Simulation summary

1. OsTaTe4 (Pmn2_1, orthorhombic), r2SCAN-relaxed structure, a < b < c: DFT-PBEsol (remark: without dispersion, so weakly bound layers or chains may lie too far apart) G/A (ballistic) across (001) 0.0455 ×10¹⁵ S/m², G/A (ballistic) across (100) 0.188 ×10¹⁵ S/m², G/A (ballistic) across (010) 0.0817 ×10¹⁵ S/m², G/A (ballistic) across (110) 0.181 ×10¹⁵ S/m², G/A (ballistic) across (101) 0.182 ×10¹⁵ S/m², G/A (ballistic) across (011) 0.0716 ×10¹⁵ S/m²
2. F at the Σ11 (113)[1-10] symmetric tilt grain boundary in fcc Ir, one solute atom per 0.86 nm²: DFT-r2SCAN (remark: not checked against measurements) free-surface segregation energy, ΔE_seg^FS, relative to substitutional solute in bulk Ir, for the lowest-energy site on either fracture surface (negative = segregation favored) -4.94 eV
3. Si(001)-(2×1):H with one Ga atom in the nearest like top-layer position not directly bonded to the reaction site, which is itself not part of the H coverage, reaction Si2H6(g) → SiH3* + SiH3* (dissociative adsorption) at the two atoms of one dimer (bare Si and bare Si), no H on Ga, 2.36 nm² surface cell: transition-state theory on RPBE//r2SCAN+rVV10 (remark: r2SCAN+rVV10 missed its lab check on barriers) log rate (base 10, s⁻¹ per free site) with the gas at 1 Torr as the initial state, at 400 °C -3.0, log rate (base 10, s⁻¹ per free site) with the gas at 1 Torr as the initial state, at 600 °C -1.8, log rate (base 10, s⁻¹ per free site) with the gas at 1 Torr as the initial state, at 800 °C -1.0, log rate (base 10, s⁻¹ per free site) with the gas at 1 Torr as the initial state, at 1000 °C -0.5
4. mixed NH2- and H-terminated Si(100)-(2×1), one of each on every dimer, NH2 all on one side of the dimer row, reaction N-H* + HfCl4 → N-HfCl3* + HCl (first ligand exchange), lateral cell area of 1.18 nm²: RPBE//r2SCAN+rVV10 (remark: r2SCAN+rVV10 missed its lab check on barriers; a higher saddle may lie on the way) activation barrier relative to the adsorbed state 0.74 eV, ETS relative to separated reactants 0.48 eV, barrier for the back reaction out of an intermediate 0.46 eV, effective energy barrier including the desorption step (largest climb from any state to any later state) 1.26 eV
5. niobium(III) nitride (NbN) (P-6m2, hexagonal), aluminum impurity atoms dissolved, chemical potentials bounded by the elemental phases or spontaneous vacancy formation, competing compounds not considered: DFT-r2SCAN (remark: this method missed its lab check; this route is in doubt) equilibrium Ea for N-vacancy-assisted diffusion from the ground-state site, Nb-rich 8.59 eV, activation energy for N-vacancy-mediated diffusion at equilibrium under N-rich conditions, referenced to the most stable site 16.56 eV
6. Ta3B2 (P4/mbm, tetragonal), cell and coordinates from the r²SCAN meta-GGA: PBEsol + Boltzmann transport with a constant relaxation time (remark: the same calculation in r2SCAN missed its lab check on Hall coefficients for a constant mean free path) ordinary Hall effect (OHE) coefficient in a weak a-axis magnetic field at 295 K (negative for electrons) 1.86 ×10⁻¹⁰ m³/C, normal Hall coefficient at 295 K in a weak magnetic field parallel to c (negative for n-type conduction) 3.02 ×10⁻¹⁰ m³/C, orientationally averaged weak-field ordinary Hall coefficient at 295 K 2.25 ×10⁻¹⁰ m³/C
7. a 5-layer stack of MoS2 in AbA CaC BcB CbC BaB stacking, sites lettered from the bottom, anions in capitals: optB86b-vdW (remark: not checked against measurements) difference in mean electrostatic potential at the atomic sites (layer 2 minus layer 1, counted from the bottom) 66.7 mV, difference in mean electrostatic potential at the atomic sites (layer 3 minus layer 2, counted from the bottom) 58.1 mV, difference in mean electrostatic potential at the atomic sites (layer 4 minus layer 3, counted from the bottom) -0.1 mV, difference in mean electrostatic potential at the atomic sites (layer 5 minus layer 4, counted from the bottom) -65.2 mV
8. dissociation of adsorbed AlH2Br into adsorbed AlH2 and an adsorbed Br atom on Al-terminated γ-TiAl(110): harmonic transition-state theory on RPBE//rev-vdW-DF2 log10 of the reverse rate coefficient in s⁻¹ per surface site at 300 °C, for unit coverages of the reacting species 11.6, log10 of the reaction probability per incident gas molecule at 300 °C 0.0